DFT results

Crystal & Case & Theory & Remark & Result \\
\hline
yttrium and tantalum co-doped tetragonal-phase HfO$_{2}$ (P42/nmc), at 6.25% and 6.25% of cation sites, respectively & epitaxially strained to the (001) plane of the polar phase at -2% biaxial strain, in its own lowest-energy orientation, single Hf$_{28}$Y$_{2}$Ta$_{2}$O$_{64}$ SQS & r2SCAN+rVV10 & the tetragonal cell is distorted, and is tetragonal only on average & Z*(Y), mean 3.97 e; Z*(Hf), mean 5.22 e; Z*(Ta), mean 6.10 e; Z*(O), mean -2.60 e \\
polar orthorhombic (Pca21) ZrO2 with Y on 3.12% of the cation sites and F on 1.56% of the anion sites & stress-free, one quasi-random Zr31YO63F cell & r2SCAN+rVV10 & - & Z*(Y), mean 4.01 e; Z*(Zr), mean 5.36 e; Z*(O), mean -2.68 e; Z*(F), mean -1.56 e \\
Y/Nb co-substituted Pca2₁ HfO$_{2}$ (Y on 6.25% of cation sites, Nb on 6.25% of cation sites) & cell and ions relaxed to zero stress, single Hf$_{28}$Y$_{2}$Nb$_{2}$O$_{64}$ SQS cell & r2SCAN+rVV10 & - & Z*(Y), mean 4.00 e; Z*(Hf), mean 5.23 e; Z*(Nb), mean 6.16 e; Z*(O), mean -2.60 e \\
tetragonal (P42/nmc) HfO2 with Y on 12.5% of the cation sites and compensating vacancies on 3.12% of the O sites, with the dopants clustered on neighbouring sites & unstrained Hf$_{28}$Y$_{4}$O$_{62}$ supercell & r2SCAN+rVV10 & the cell is held, and may deform if free & Z*(Y), mean 3.93 e; Z*(Hf), mean 5.23 e; Z*(O), mean -2.61 e \\
Y-Nb co-doped m-HfO$_{2}$ (P21/c), 6.25 cat% Y and 6.25 cat% Nb & epitaxially strained to the (001) plane of the polar phase at +2% biaxial strain, in its own lowest-energy orientation, single Hf$_{28}$Y$_{2}$Nb$_{2}$O$_{64}$ SQS & r2SCAN+rVV10 & - & Z*(Y), mean 3.96 e; Z*(Hf), mean 5.16 e; Z*(Nb), mean 6.17 e; Z*(O), mean -2.58 e \\
yttrium-doped Hf$_{0.25}$Zr$_{0.75}$O$_{2}$, monoclinic P21/c polymorph, 12.5% cation-site substitution, 3.12% of O sites vacant as compensation & cell and ions relaxed to zero stress, single Zr$_{21}$Hf$_{7}$Y$_{4}$O$_{62}$ SQS cell & r2SCAN+rVV10 & - & Z*(Y), mean 3.94 e; Z*(Zr), mean 5.19 e; Z*(Hf), mean 5.16 e; Z*(O), mean -2.60 e \\
Y:HfO$_{2}$, tetragonal P42/nmc, 6.25% cation-site substitution with 1.56% compensating and 1.56% additional uncompensated O-site vacancies & cell and ions relaxed to zero stress, single Hf$_{30}$Y$_{2}$O$_{62}$ SQS cell & r2SCAN+rVV10 & the tetragonal cell is distorted, and is tetragonal only on average; the atoms moved further after the cell was relaxed, which leaves some stress & Z*(Y), mean 3.98 e; Z*(Hf), mean 5.15 e; Z*(O), mean -2.62 e \\
Y-doped tetragonal (P42/nmc) Hf$_{0.5}$Zr$_{0.5}$O$_{2}$ with Y on 6.25% of cation sites and compensating vacancies on 1.56% of O sites & epitaxially strained to the (001) plane of the polar phase at -2% biaxial strain, in its own lowest-energy orientation, single Hf$_{15}$Zr$_{15}$Y$_{2}$O$_{63}$ SQS & r2SCAN+rVV10 & - & Z*(Y), mean 3.99 e; Z*(Hf), mean 5.29 e; Z*(Zr), mean 5.41 e; Z*(O), mean -2.67 e \\
Y-doped tetragonal (P42/nmc) HfO$_{2}$ with Y on 6.25% of cation sites and compensating vacancies on 1.56% of O sites & epitaxially strained to the (111) plane of the polar phase at +3% biaxial strain, in its own lowest-energy orientation, single Hf$_{30}$Y$_{2}$O$_{63}$ SQS & r2SCAN+rVV10 & the tetragonal cell is distorted, and is tetragonal only on average & Z*(Y), mean 3.93 e; Z*(Hf), mean 5.14 e; Z*(O), mean -2.57 e \\
yttrium and niobium co-doped tetragonal-phase ZrO$_{2}$ (P42/nmc), at 6.25% and 6.25% of cation sites, respectively & cell and ions relaxed to zero stress, single Zr$_{28}$Y$_{2}$Nb$_{2}$O$_{64}$ SQS cell & r2SCAN+rVV10 & - & Z*(Y), mean 4.03 e; Z*(Zr), mean 5.46 e; Z*(Nb), mean 6.10 e; Z*(O), mean -2.70 e \\
tetragonal P42/nmc phase of ZrO$_{2}$ with Y (3.12% of cation sites) and Sc (3.12% of cation sites), charge-balanced by vacancies on 1.56% of the O sublattice & cell and ions relaxed to zero stress, single Zr$_{30}$YScO$_{63}$ SQS cell & r2SCAN+rVV10 & - & Z*(Y), mean 4.00 e; Z*(Zr), mean 5.43 e; Z*(Sc), mean 3.92 e; Z*(O), mean -2.71 e \\
tetragonal P42/nmc phase of ZrO$_{2}$ with Y (6.25% of cation sites) and Ge (3.12% of cation sites), charge-balanced by vacancies on 1.56% of the O sublattice & cell and ions relaxed to zero stress, single Zr$_{29}$Y$_{2}$GeO$_{63}$ SQS cell & r2SCAN+rVV10 & - & Z*(Y), mean 4.01 e; Z*(Zr), mean 5.40 e; Z*(Ge), mean 3.82 e; Z*(O), mean -2.67 e \\